DFT results

- B19 IrW: DFT (r2SCAN) rms group velocity of electrons at the Fermi energy 6.46 10⁵ m/s, plasma frequency along the a axis 6.46 eV, plasma energy along the b direction 7.01 eV, Drude plasma frequency for E ∥ c 6.26 eV
- NNa2Sr4 (I4_1/amd): DFT (r2SCAN) rms group velocity of electrons at the Fermi energy 3.60 10⁵ m/s, plasma frequency along the a axis 2.47 eV, plasma energy along the b direction 2.47 eV, Drude plasma frequency for E ∥ c 1.97 eV
- A15 PtV3: DFT (r2SCAN) rms group velocity of electrons at the Fermi energy 1.86 10⁵ m/s, plasma frequency along the a axis 2.63 eV, plasma energy along the b direction 2.63 eV, Drude plasma frequency for E ∥ c 2.63 eV
- SiW (Cmcm): DFT (r2SCAN) rms group velocity of electrons at the Fermi energy 4.95 10⁵ m/s, plasma frequency along the a axis 3.45 eV, plasma energy along the b direction 4.43 eV, Drude plasma frequency for E ∥ c 3.78 eV
- ordered ScIn0.5Al0.5 (Fm-3m): DFT (r2SCAN) rms group velocity of electrons at the Fermi energy 4.30 10⁵ m/s
- In3S2Se2 (C2/m): DFT (r2SCAN) rms group velocity of electrons at the Fermi energy 7.93 10⁵ m/s, plasma frequency along the a axis 1.74 eV, plasma energy along the b direction 4.04 eV, Drude plasma frequency for E ∥ c 4.00 eV
- Ba5I4In (I4/m): DFT (r2SCAN) rms group velocity of electrons at the Fermi energy 4.10 10⁵ m/s, plasma frequency along the a axis 1.63 eV, plasma energy along the b direction 1.63 eV, Drude plasma frequency for E ∥ c 2.08 eV
- N4Ta3Ti (Pm-3m): DFT (r2SCAN) rms group velocity of electrons at the Fermi energy 9.98 10⁵ m/s, plasma frequency along the a axis 10.20 eV, plasma energy along the b direction 10.20 eV, Drude plasma frequency for E ∥ c 10.20 eV
- D023 ZrAl3 (I4/mmm): DFT (r2SCAN) rms group velocity of electrons at the Fermi energy 7.45 10⁵ m/s, plasma frequency along the a axis 4.85 eV, plasma energy along the b direction 4.85 eV, Drude plasma frequency for E ∥ c 3.52 eV
- ZrMoN (P4/nmm): DFT (r2SCAN) rms group velocity of electrons at the Fermi energy 5.75 10⁵ m/s, plasma frequency along the a axis 5.14 eV, plasma energy along the b direction 5.14 eV, Drude plasma frequency for E ∥ c 4.69 eV
- Ir2AgGa (P4/mmm): DFT (r2SCAN) rms group velocity of electrons at the Fermi energy 6.28 10⁵ m/s, plasma frequency along the a axis 7.20 eV, plasma energy along the b direction 7.20 eV, Drude plasma frequency for E ∥ c 5.03 eV
- α-CaGe2: DFT (r2SCAN) rms group velocity of electrons at the Fermi energy 4.50 10⁵ m/s, plasma frequency along the a axis 1.53 eV, plasma energy along the b direction 1.53 eV, Drude plasma frequency for E ∥ c 1.42 eV
- B2 CTi: DFT (r2SCAN) rms group velocity of electrons at the Fermi energy 4.29 10⁵ m/s, plasma frequency along the a axis 6.32 eV, plasma energy along the b direction 6.32 eV, Drude plasma frequency for E ∥ c 6.32 eV
- NaNb2O4 (Imm2): DFT (r2SCAN) rms group velocity of electrons at the Fermi energy 2.33 10⁵ m/s, plasma frequency along the a axis 2.92 eV, plasma energy along the b direction 0.35 eV, Drude plasma frequency for E ∥ c 2.93 eV
- SnYZr (I4/mmm): DFT (r2SCAN) rms group velocity of electrons at the Fermi energy 3.81 10⁵ m/s, plasma frequency along the a axis 3.01 eV, plasma energy along the b direction 3.01 eV, Drude plasma frequency for E ∥ c 2.37 eV
- NSi3V5 (P6_3/mcm): DFT (r2SCAN) rms group velocity of electrons at the Fermi energy 2.35 10⁵ m/s, plasma frequency along the a axis 2.70 eV, plasma energy along the b direction 2.70 eV, Drude plasma frequency for E ∥ c 3.04 eV
- CNb2S2 (R-3m): DFT (r2SCAN) rms group velocity of electrons at the Fermi energy 5.58 10⁵ m/s, plasma frequency along the a axis 4.62 eV, plasma energy along the b direction 4.62 eV, Drude plasma frequency for E ∥ c 1.86 eV, in-plane ⟨ω_p⟩ (r2SCAN) 4.62 eV
- Hf3ZrN4 (P63/mmc): DFT (r2SCAN) rms group velocity of electrons at the Fermi energy 5.89 10⁵ m/s, plasma frequency along the a axis 3.80 eV, plasma energy along the b direction 3.80 eV, Drude plasma frequency for E ∥ c 4.24 eV
- Ni3InGa2 (P6/mmm): DFT (r2SCAN) rms group velocity of electrons at the Fermi energy 6.11 10⁵ m/s, plasma frequency along the a axis 3.24 eV, plasma energy along the b direction 3.24 eV, Drude plasma frequency for E ∥ c 8.21 eV
- CuGaSr2 (R3m): DFT (r2SCAN) rms group velocity of electrons at the Fermi energy 4.85 10⁵ m/s, plasma frequency along the a axis 3.34 eV, plasma energy along the b direction 3.34 eV, Drude plasma frequency for E ∥ c 2.87 eV
- Rh3SnSr2 (R-3m): DFT (r2SCAN) rms group velocity of electrons at the Fermi energy 4.60 10⁵ m/s, plasma frequency along the a axis 3.51 eV, plasma energy along the b direction 3.51 eV, Drude plasma frequency for E ∥ c 4.51 eV
- Al2Pt5Sc (I4/mmm): DFT (r2SCAN) rms group velocity of electrons at the Fermi energy 7.66 10⁵ m/s, plasma frequency along the a axis 3.93 eV, plasma energy along the b direction 3.93 eV, Drude plasma frequency for E ∥ c 4.76 eV
- Mo4Nb (R-3m): DFT (r2SCAN) rms group velocity of electrons at the Fermi energy 8.43 10⁵ m/s, plasma frequency along the a axis 7.25 eV, plasma energy along the b direction 7.25 eV, Drude plasma frequency for E ∥ c 7.47 eV
- PtSc2 (Pnma): DFT (r2SCAN) rms group velocity of electrons at the Fermi energy 1.91 10⁵ m/s, plasma frequency along the a axis 1.62 eV, plasma energy along the b direction 2.50 eV, Drude plasma frequency for E ∥ c 2.22 eV
- GeRa2 (Fm-3m): DFT (r2SCAN) rms group velocity of electrons at the Fermi energy 2.98 10⁵ m/s
- SrAg2Bi2 (P4/nmm): DFT (r2SCAN) rms group velocity of electrons at the Fermi energy 8.61 10⁵ m/s, plasma frequency along the a axis 4.97 eV, plasma energy along the b direction 4.97 eV, Drude plasma frequency for E ∥ c 1.56 eV
- Al2Ge2Sc (P-3m1): DFT (r2SCAN) rms group velocity of electrons at the Fermi energy 6.59 10⁵ m/s, plasma frequency along the a axis 5.42 eV, plasma energy along the b direction 5.42 eV, Drude plasma frequency for E ∥ c 1.49 eV
- In3Ti4Zn (P4/mmm): DFT (r2SCAN) rms group velocity of electrons at the Fermi energy 4.27 10⁵ m/s, plasma frequency along the a axis 4.13 eV, plasma energy along the b direction 4.13 eV, Drude plasma frequency for E ∥ c 1.47 eV
- K5Na3Nb5W3O24 (P1): DFT (r2SCAN) rms group velocity of electrons at the Fermi energy 5.93 10⁵ m/s, plasma frequency along the a axis 3.34 eV, plasma energy along the b direction 3.47 eV, Drude plasma frequency for E ∥ c 3.35 eV
- GeSiZr (Cmcm): DFT (r2SCAN) rms group velocity of electrons at the Fermi energy 6.13 10⁵ m/s, plasma frequency along the a axis 3.91 eV, plasma energy along the b direction 2.06 eV, Drude plasma frequency for E ∥ c 3.63 eV
- InPtY4 (F-43m): DFT (r2SCAN) rms group velocity of electrons at the Fermi energy 1.57 10⁵ m/s, plasma frequency along the a axis 1.46 eV, plasma energy along the b direction 1.46 eV, Drude plasma frequency for E ∥ c 1.46 eV
- Al3Ge3Y (P6_3/mmc): DFT (r2SCAN) rms group velocity of electrons at the Fermi energy 4.91 10⁵ m/s, plasma frequency along the a axis 1.95 eV, plasma energy along the b direction 1.95 eV, Drude plasma frequency for E ∥ c 1.97 eV